Computed values

According to rev-vdW-DF2, subsurface interstitial N under the Al/Ru-terminated RuAl(110) surface (the most weakly bound atom of an adsorbed layer of 5.3 N atoms/nm² (4 per cell), with the others left on the surface, most stable site up to 2.15 Å deep) has a largest displacement of a host atom (in the cell, from all its N atoms together) of 0.56 Å and a strain energy of the host lattice (in the cell, from all its N atoms together) of 1.72 eV.